Simulation summary

1. Mg2PbHg4Se7 (R3m), at 2 GPa: HSE06 volumetric strain -3.862 %
2. ordered Ti0.5Hf0.5N (R-3m), 4 GPa: r2SCAN volumetric strain -1.392 %
3. Nb5Si3 (I4/mcm), 12 GPa: r2SCAN volumetric strain -5.132 %
4. Mo2IrO6 (P-3m1), at 5 GPa: r2SCAN (remark: not the ground state) volumetric strain -1.622 %